{"formula": "K4Bi3SbS4Se4", "sg": "Cm, No. 8", "xc": "HSE", "remark": "doubtful: it includes the strain energy of another functional's geometry", "energy of mixing ΔE_mix (reference states: KBiSSe and KSbSSe, both in space group Cm) [meV per atom]": 1.591}
{"formula": "K4BiSb3S4Se4", "sg": "Cm, No. 8", "xc": "HSE", "remark": "doubtful: it includes the strain energy of another functional's geometry", "energy of mixing ΔE_mix (reference states: KBiSSe and KSbSSe, both in space group Cm) [meV per atom]": 5.964}